Simulation summary

Task: estimate the DFT (r2SCAN) result for polar orthorhombic (Pca21) HfO2 with Y on 12.5% of the cation sites and compensating vacancies on 3.12% of the O sites ((001) film, -2% biaxial strain, Hf28Y4O62 SQS cell, single domain, axis 1 = long axis, axis 3 ∥ P (fluorite reference)) (remark: not checked against measurements).
Answer: d33,f along the film normal -0.25 pm/V

Q: What does DFT (r2SCAN) give for polar orthorhombic Hf0.5Zr0.5O2 (space group 29) with a cation-site Ti fraction of 12.5% ((111) film, +2% biaxial strain, Hf14Zr14Ti4O64 SQS cell, single domain, axis 1 = long axis, axis 3 ∥ P (fluorite reference)) (remark: not checked against measurements)?
A: The d33,f along the film normal is -4.56 pm/V.

Q: What does r²SCAN+rVV10 give for polar orthorhombic (Pca21) ZrO2 with Y on 12.5% of the cation sites and compensating vacancies on 3.12% of the O sites ((001) film, -2% biaxial strain, Zr28Y4O62 SQS cell, single domain, axis 1 = long axis, axis 3 ∥ P (fluorite reference)) (remark: not checked against measurements; a more distorted form of the stress-free polar phase is lower; linear only in small strains; functionals disagree widely)?
A: The d33,f along the film normal is 1.75 pm/V.

Task: estimate the DFT (r2SCAN) result for vacancy-compensated, anion-doped Pca2₁ HfO2 with N on 3.12% of anion sites and 1.56% of O sites empty ((001) film, ε_biaxial = -2%, Hf32O61N2 per cell, monodomain, long axis ∥ x_1, P (vs. fluorite) along +x_3) (remark: not checked against measurements).
Answer: d33,f along the film normal -0.87 pm/V

Task: estimate the DFT (r2SCAN) result for polar orthorhombic Hf0.5Zr0.5O2 (space group 29) with a cation-site Sn fraction of 6.25% ((111) film, +2% biaxial strain, Hf15Zr15Sn2O64 SQS cell, single domain, axis 1 = long axis, axis 3 ∥ P (fluorite reference)) (remark: not checked against measurements).
Answer: d33,f along the film normal -2.67 pm/V

Q: What does DFT (LDA) give for polar orthorhombic (Pca21) HfO2 with La on 6.25% of the cation sites and compensating vacancies on 1.56% of the O sites ((111) film, +3% biaxial strain, Hf30La2O63 SQS cell, single domain, axis 1 = long axis, axis 3 ∥ P (fluorite reference)) (remark: not checked against measurements)?
A: The d33,f along the film normal is 0.48 pm/V.